Calculated properties

ordered Rb0.25Na0.75CaBr3 (space group Im-3, no. 204) was studied in r2SCAN+rVV10, where its V/N equals 31.6 Å3/atom.

Rb2Ni2TeO6 (space group C2/m, no. 12) was studied in r2SCAN+U shifted to the HSE06 gap, where its refractive index at 589 nm normal to the ab plane equals 1.80, its na(589 nm) equals 1.89 and its refractive index along the b axis at 589 nm equals 1.89.

YNi2Zn4 (space group P4_2/mnm, no. 136) was studied in r2SCAN, where its Y 4d PDOS at EF (states/eV/Y atom) equals 0.74, its Ni 3d PDOS at EF (states/eV/Ni atom) equals 0.40 and its Zn 3d PDOS at EF (states/eV/Zn atom) equals 0.009.

La2Rh2Zn3 (space group C2/m, no. 12) was studied in r2SCAN, where its compression modulus equals 90 GPa.

Within r2SCAN+rVV10, C6H6BNO4 (space group P2_1/c, no. 14) is found to have a heat of formation of -0.46 eV/atom.

C22H17N (space group C2, no. 5) was studied in r2SCAN+rVV10, where its energy separation between the two highest valence bands equals 1.00 eV.

Ca2Pd5Au2In (space group P4/mbm, no. 127) was studied in r2SCAN, where its R at λ = 450 nm equals 51 %, its R at λ = 550 nm equals 51 %, its R at λ = 633 nm equals 51 % and its R at λ = 650 nm equals 51 %.

BaCu2P4 (space group Fddd, no. 70) was studied in r2SCAN, where its ħω_p equals 1.46 eV, its rms band velocity at the Fermi level equals 3.97 ×10⁵ m/s, its resistivity–mean free path product (ρλ) equals 97.1 ×10⁻¹⁶ Ω m², its minimum plasma energy ħω_p equals 1.37 eV, its maximum plasma energy ħω_p equals 1.56 eV and its ρ × λ (best axis) equals 91.7 ×10⁻¹⁶ Ω m².

Within r2SCAN, CsTl2(CO3)2 (space group P-1) is found to have a R at λ = 450 nm of 9 %, a R at λ = 550 nm of 9 %, a R at λ = 633 nm of 9 % and a R at λ = 650 nm of 9 %.

Within r2SCAN, TiTaWIr (space group F-43m) is found to have a g(EF) of 0.21 per eV per atom.

Within r2SCAN, SrCaZn2 (space group Amm2) is found to have an interband part of Im ε(ω) at a photon energy of 3 eV of 3.3 and an interband part of Im ε(ω) at a photon energy of 5 eV of 3.4.

Within r2SCAN, GaF3 (space group Cmcm, no. 63) is found to have a hole eff. mass (c direction) of 7.1 m₀, a hole effective mass along [010] of 9.8 m₀ and an effective mass of holes in the a direction of 30 m₀.